DFT results

According to DD-PBE0, an O vacancy occupied by a single H atom in amorphous In-Ga-Mg-O (In:Ga:Mg = 1:1:1) (site-averaged) (remark: a learned potential made the glass; not checked against measurements; leaves out levels buried in the valence band, so may be too shallow; some of its traps are shallow in r2SCAN, and may ionise in a larger cell) has a filled Kohn-Sham defect level relative to the conduction band minimum (charge -1) of -2.16 eV.

At the HSE06 level, a V_O filled by one H in amorphous In-Sn-O, In:Sn = 1:1 (site-averaged) (remark: a learned potential made the glass; not checked against measurements; leaves out levels buried in the valence band, so may be too shallow; some of its traps are shallow in r2SCAN, and may ionise in a larger cell) shows a filled Kohn-Sham defect level relative to the conduction band minimum (charge -1) of -0.54 eV.

At the DD-PBE0 level, V_O defect in amorphous In-Mg oxide, In/Mg = 5/1 (site-averaged) (remark: a learned potential made the glass; leaves out levels buried in the valence band, so may be too shallow; some of its traps are shallow in r2SCAN, and may ionise in a larger cell) shows a filled Kohn-Sham defect level relative to the conduction band minimum (charge 0) of -1.33 eV.

At the HSE06 level, V_O defect in amorphous Ga-Sn oxide, Ga/Sn = 1/1 (site-averaged (3 sites), O site coordinated by 2 Ga + 1 Sn) (remark: a learned potential made the glass; probably too shallow; leaves out levels buried in the valence band; some of its traps are shallow in r2SCAN, and may ionise in a larger cell) shows a filled Kohn-Sham defect level relative to the conduction band minimum (charge 0) of -1.52 eV.

According to DD-PBE0, an O vacancy holding one H in amorphous In-Al oxide (In:Al = 2:1) (mean over sites) (remark: a learned potential made the glass; not checked against measurements; leaves out levels buried in the valence band, so may be too shallow; some of its traps are shallow in r2SCAN, and may ionise in a larger cell) has a filled Kohn-Sham defect level relative to the conduction band minimum (charge -1) of -1.86 eV.

At the HSE06 (relaxed in HSE06) level, an O vacancy occupied by a single H atom in amorphous In-Ga-Sn-O (In:Ga:Sn = 4:1:1) (site-averaged) (remark: a learned potential made the glass; not checked against measurements; leaves out levels buried in the valence band, so may be too shallow; some of its traps are shallow in r2SCAN, and may ionise in a larger cell) shows a filled Kohn-Sham defect level relative to the conduction band minimum (charge -1) of -0.79 eV.

At the HSE06 level, interstitial H in amorphous In-Sn oxide (In:Sn = 5:1) (mean over sites) (remark: a learned potential made the glass; not checked against measurements; leaves out levels buried in the valence band, so may be too shallow; some of its traps are shallow in r2SCAN, and may ionise in a larger cell) shows a filled Kohn-Sham defect level relative to the conduction band minimum (charge -1, as a hydroxyl beside two trapped electrons) of -0.70 eV.